Computed values

Calculations on Hf3Nb5Ru4 [I4/mmm] with v2-sregTM yield an electronic DOS in a window of about ±0.4 eV centered on the Fermi energy of 0.772 states/eV per atom.
Calculations on Hf2NbRh6Zn3 [Immm] (-2.25% uniaxial strain along [010]) with r²SCAN+SOC yield an electronic DOS in a window of about ±0.4 eV centered on the Fermi energy of 0.411 states/eV per atom.